Crystal; Space group; Method; Compression modulus [GPa]
Pt3GeBi5; P31m; PET-OMAD-S (machine-learned potential); 64
Cd4SSe2Te; I-42m, tetragonal; Stillinger-Weber (force field); 52
Al2S2Se; I41md; PET-OMat-S (machine-learned potential); 28
Au6AgSn8; R-3, rhombohedral; PET-OMat-S (machine-learned potential); 62